a-Al0.38Hf0.33Si0.29O1.678N0.088 | r²SCAN+rVV10 (remark: a learned potential made the glass) | density 5.206 g/cm³ | Young's modulus 114 GPa | mean coordination of the cations 4.87 | mean bond length 1.888 Å | formation energy -3.18 eV/atom
a-Ge22As40Se38 | r²SCAN+rVV10 (remark: a learned potential made the glass) | density 4.532 g/cm³ | Young's modulus 23.3 GPa | mean coordination 2.85 | mean bond length 2.443 Å | formation energy -0.0465 eV/atom
amorphous Zr63Hf32La5 oxide | r²SCAN+rVV10 (remark: a learned potential made the glass) | density 6.803 g/cm³ | Young's modulus 130 GPa | mean coordination of the cations 6.52 | mean bond length 2.148 Å | formation energy -3.69 eV/atom
amorphous Si66B34 oxynitride with 39% N | r²SCAN+rVV10 (remark: a learned potential made the glass) | density 2.400 g/cm³ | Young's modulus 107 GPa | mean coordination of the cations 3.62 | mean bond length 1.602 Å | formation energy -2.01 eV/atom
amorphous Ta20Te80 oxide | r²SCAN+rVV10 (remark: a learned potential made the glass) | density 5.959 g/cm³ | Young's modulus 52.5 GPa | mean coordination of the cations 4.35 | mean bond length 1.961 Å | formation energy -1.53 eV/atom
amorphous 38.7In2O3-22.6Al2O3-19.4MgO-19.4SnO2 (mol%) | r²SCAN+rVV10 (remark: a learned potential made the glass) | density 5.553 g/cm³ | Young's modulus 118 GPa | mean coordination of the cations 5.25 | mean bond length 2.045 Å | formation energy -2.28 eV/atom
Co55Zr15B5P25 amorphous alloy | r²SCAN (remark: a learned potential made the glass) | density 7.332 g/cm³ | mean coordination 11.3 | mean bond length 2.557 Å | formation energy -0.422 eV/atom
amorphous 88HfO2·12SiO2 | r²SCAN+rVV10 (remark: a learned potential made the glass) | density 8.715 g/cm³ | Young's modulus 143 GPa | mean coordination of the cations 6.13 | mean bond length 2.068 Å | formation energy -3.63 eV/atom
non-crystalline Zr24.7Al6.6Hf5.4La1.9O38N23.3 | r²SCAN+rVV10 (remark: a learned potential made the glass) | density 5.813 g/cm³ | Young's modulus 140 GPa | mean coordination of the cations 5.70 | mean bond length 2.134 Å | formation energy -2.79 eV/atom
Fe55Co13Ta7B25 amorphous alloy | r²SCAN (remark: a learned potential made the glass) | density 8.537 g/cm³ | mean coordination 12.1 | mean bond length 2.463 Å | formation energy -0.0304 eV/atom
amorphous Si42As22S36 | r²SCAN+rVV10 (remark: a learned potential made the glass) | density 2.619 g/cm³ | Young's modulus 35.5 GPa | mean coordination 3.06 | mean bond length 2.280 Å | formation energy -0.275 eV/atom
a-Ge22Si7Sb5Se13.2S52.8 | a learned potential | density 2.802 g/cm³ | number density 32.83 atoms/nm³ | mean coordination 2.637
amorphous Ga25Ge25Se50 | r²SCAN+rVV10 (remark: a learned potential made the glass) | density 4.845 g/cm³ | Young's modulus 41.4 GPa | mean coordination 3.23 | mean bond length 2.478 Å | formation energy -0.353 eV/atom
a-Hf0.63Al0.37O0.779N0.691 | r²SCAN+rVV10 (remark: a learned potential made the glass) | density 7.982 g/cm³ | Young's modulus 164 GPa | mean coordination of the cations 5.26 | mean bond length 2.049 Å | formation energy -2.57 eV/atom
a-Zr0.41Hf0.32Al0.27O1.427N0.292 | r²SCAN+rVV10 (remark: a learned potential made the glass) | density 6.469 g/cm³ | Young's modulus 150 GPa | mean coordination of the cations 5.80 | mean bond length 2.070 Å | formation energy -3.20 eV/atom
amorphous Hf62Mg17Zr15Si6 oxynitride with 11% N | r²SCAN+rVV10 (remark: a learned potential made the glass) | density 7.649 g/cm³ | Young's modulus 135 GPa | mean coordination of the cations 5.80 | mean bond length 2.081 Å | formation energy -3.32 eV/atom